Computed values

We ran r2SCAN meta-GGA on Li₂Ti₇Nb₆O₃₀ (lithium titanium niobium oxide) (space group P3) (-3% strain applied along the [1-100] axis) and found that its computed Eg (direct) is 2.928 eV.

We ran PBE0 on Cd2Hg2Se3Te (space group P3m1) and found that its computed Eg (direct) is 0.801 eV.

We ran HSE06 hybrid DFT on YAuOS (space group Cmme) ((001) plane strained biaxially by -1%) and found that its computed Eg (direct) is 1.127 eV, its directionally averaged hole effective mass (harmonic mean) is 0.306 m0, its energy difference ΔE with respect to the unstrained lattice is 2.264 meV atom⁻¹ and its mean in-plane stress σ∥ (positive = tensile) is -1.799 GPa.

When Rb₂AgTlF₆ (rubidium silver thallium fluoride) (space group C2/m) (under uniaxial strain of +2% in the [100] direction, other dimensions fixed) is calculated with HSE06 hybrid DFT, the computed Eg (direct) is 2.718 eV, the energy difference ΔE with respect to the unstrained lattice is 0.743 meV atom⁻¹ and the uniaxial stress σ (positive in tension) is 1.031 GPa.

We ran HSEsol on AgGaO2 (space group Pna21) (+5.4% shear strain between [001] and [010]) and found that its computed Eg (direct) is 1.791 eV and its median optical transition energy is 8.653 eV. Experimentally, unstrained AgGaO2 (β, cristobalite structure, Pna21) has a band gap of 2.18 eV.

When Hf₃Si₃N₈ (space group R3) ((0001) plane strained biaxially by +4.5%) is calculated with DFT (PBEsol), the computed Eg (direct) is 2.719 eV.

When MgCu2SiSe4 (space group Pmn21) (+1% uniaxial strain along [010], other dimensions held) is calculated with HSE06 hybrid DFT, the computed Eg (direct) is 2.112 eV.

We ran HSE06 hybrid DFT on CsSbN₂ (space group Fd-3m) (at 1 GPa) and found that its computed Eg (direct) is 1.540 eV.

We ran DFT (PBEsol) on Mg₂ZnSe₂Te (space group I-4m2) (sheared by +2.25% between the [100] and [001] axes) and found that its computed Eg (direct) is 1.596 eV.

When Mo2SSe3 (space group P3m1) (+1.5% biaxial strain in the (0001) plane) is calculated with HSE06@PBE, the computed Eg (direct) is 1.395 eV.

When CdPb₄S₅ (cadmium lead sulfide) (space group I4/mmm) is calculated with r2SCAN meta-GGA, the computed Eg (direct) is 1.131 eV.

We ran DFT (PBEsol) on corundum-type Mg₄Ta₂O₉ (ordering with P-3c1 symmetry, 67% of pairs unlike) and found that its computed Eg (direct) is 3.991 eV.

When Cu2ZnCl4 (space group I-42m) is calculated with r2SCAN+rVV10, the computed Eg (direct) is 1.579 eV.

We ran DFT (PBEsol) on BaAl₂ZrO₆ (barium aluminum zirconium oxide) (space group P4/mmm) and found that its computed Eg (direct) is 2.124 eV.

When the Be-Co-Ir-Al compound Be₈CoIrAl₂ (space group P-4m2) (at 6 GPa) is calculated with sX-LDA, the computed Eg (direct) is 0.560 eV and the median optical transition energy is 2.869 eV.

We ran DFT (PBEsol) on Cd5MgS3Se3 (space group P3m1) and found that its computed Eg (direct) is 0.847 eV.

When SbO₂IF₈ (space group P2₁/c) (at 2 GPa) is calculated with PBEsol+D3(BJ), the computed Eg (direct) is 2.599 eV.

We ran RS-DDH on Mg3WN4 (space group C2/m) (-0.5% biaxial strain in the (001) plane) and found that its computed Eg (direct) is 3.983 eV.

When Rb₂GeBr₂I₂ (space group I4/mmm) ((001) plane strained biaxially by +2%) is calculated with DFT (PBEsol), the computed Eg (direct) is 1.163 eV.

We ran HSE06 hybrid DFT on LaAlTiO5 (space group C2/c) (-1.5% biaxial strain in the (001) plane) and found that its computed Eg (direct) is 5.387 eV, its directionally averaged hole effective mass (harmonic mean) is 2.959 m0, its energy difference ΔE with respect to the unstrained lattice is 5.266 meV atom⁻¹ and its mean in-plane stress σ∥ (positive = tensile) is -4.217 GPa.

We ran WC on InSiO3 (space group P-31m) and found that its computed Eg (direct) is 2.015 eV.

When CsScS₂ (cesium scandium sulfide) (space group P6₃/mmc) (at 2 GPa) is calculated with r2SCAN meta-GGA, the computed Eg (direct) is 2.942 eV.

We ran r2SCAN meta-GGA on FrNa2LiCu2P2 (space group C2/m) (at 4 GPa) and found that its computed Eg (direct) is 0.574 eV.

When Sc2Te3 (space group Fddd) (+1.5% biaxial strain in the (100) plane, other dimensions held) is calculated with vdW-DF2, the computed Eg (direct) is 0.365 eV.

We ran r2SCAN+SOC on Pb₂ZrO₂Se₂ (space group I4/mmm) (+3% strain applied along the [110] axis) and found that its computed Eg (direct) is 1.465 eV.

When ordered Al₀.₆₂₅Ga₀.₃₇₅P₀.₇₅Sb₀.₂₅ (space group Cm) (with the lattice vectors of Al₅Ga₃As₆Sb₂) is calculated with r2SCAN meta-GGA, the computed Eg (direct) is 0.579 eV.

When C₃H₉ClSi (space group P2₁/m) (sheared by +1.8% between the [001] and [010] axes) is calculated with rVV10, the computed Eg (direct) is 5.614 eV.

When ZrSe₂O₆ (space group P-3m1) ((0001) plane strained biaxially by -1.5%) is calculated with DSH, the computed Eg (direct) is 6.784 eV.

When C₄₈H₂₀I₄ (space group P-1) is calculated with DD-RSH-CAM, the computed Eg (direct) is 3.433 eV.

When Ca₂PdH₄ (calcium palladium hydride) (space group I4/mmm) is calculated with GW (G0W0 from r2SCAN), the computed Eg (direct) is 0.891 eV.

When BaGe4O9 (space group P321) (+0.8% biaxial strain in the (11-20) plane) is calculated with HSE06 hybrid DFT, the computed Eg (direct) is 5.176 eV.

When CH₃Cl₃Sn (space group Pnma) (at 6 GPa) is calculated with HSE06+D3(BJ), the computed Eg (direct) is 4.883 eV.